Computed values

When the gas-phase dissociative ionization e⁻ + MoO2EtCl → MoO2Cl⁺ + C2H5 + 2 e⁻ is calculated with r2SCAN-D4//ωB97X-D3(BJ) (remark: not checked against measurements), the thermodynamic energy threshold E_thr at 0 K is 12.00 eV.
We ran PBE0-D3(BJ)//ωB97X-D3(BJ) on the gas-phase dissociative electron attachment e⁻ + InF3(NHMe2) → InF3⁻ + HNMe2 (remark: not checked against measurements) and found that its thermodynamic energy threshold E_thr at 0 K is -0.87 eV.
When the gas-phase dissociative electron attachment e⁻ + Ni(C2H4)(CO)2 → Ni(CO)2⁻ + C2H4 is calculated with B2GP-PLYP-D3(BJ)//ωB97X-D3(BJ) (remark: not checked against measurements; the double hybrid and the other functionals disagree; spin-contaminated), the thermodynamic energy threshold E_thr at 0 K is 2.86 eV.
We ran PBE0-D3(BJ)//ωB97X-D3(BJ) on the gas-phase dissociative ionization e⁻ + MeCN → CN⁺ + CH3 + 2 e⁻ (parent molecule: acetonitrile) and found that its thermodynamic energy threshold E_thr at 0 K is 19.31 eV.
When the reaction SiH₃SiH(g) + e⁻ → SiH⁻(g) + SiH₃(g) is calculated with CCSD(T)//ωB97X-D3(BJ) (remark: not checked against measurements), the thermodynamic energy threshold E_thr at 0 K is 1.37 eV.
We ran ωB97M-V//ωB97X-D3(BJ) on the gas-phase dissociative electron attachment e⁻ + NBr3 → NBr2⁻ (as loosely held pieces) + Br (remark: not checked against measurements) and found that its thermodynamic energy threshold E_thr at 0 K is -1.20 eV.
We ran r2SCAN-D4//ωB97X-D3(BJ) on the gas-phase ion-pair formation e⁻ + Ge(OEt) → Ge⁻ + OEt⁺ (rearranged) + e⁻ (remark: not checked against measurements) and found that its thermodynamic energy threshold E_thr at 0 K is 8.59 eV.
We ran PBE0-D3(BJ)//ωB97X-D3(BJ) on the gas-phase dissociative electron attachment e⁻ + InCp → In + Cp⁻ (remark: not checked against measurements) and found that its thermodynamic energy threshold E_thr at 0 K is 1.39 eV.
We ran B2GP-PLYP-D3(BJ)//ωB97X-D3(BJ) on the gas-phase dissociative ionization e⁻ + Fe(acac)2 → Fe(acac)⁺ + acac + 2 e⁻ (acac: acetylacetonato) (remark: not checked against measurements) and found that its thermodynamic energy threshold E_thr at 0 K is 11.16 eV.
When the gas-phase dissociative ionization e⁻ + MgH(NMe2) → Mg(NMe2) + H⁺ + 2 e⁻ is calculated with r2SCAN-D4//ωB97X-D3(BJ) (remark: not checked against measurements), the thermodynamic energy threshold E_thr at 0 K is 16.42 eV.
We ran CCSD(T)//ωB97X-D3(BJ) on the gas-phase dissociative electron attachment e⁻ + SiMe3(SMe) → SiMe2(SMe)⁻ + CH3 (remark: not checked against measurements) and found that its thermodynamic energy threshold E_thr at 0 K is 2.49 eV.
When the gas-phase dissociative electron attachment e⁻ + RuCl(CO)4 → RuCl(CO)3⁻ + CO is calculated with PBE0-D3(BJ)//ωB97X-D3(BJ) (remark: not checked against measurements), the thermodynamic energy threshold E_thr at 0 K is -1.64 eV.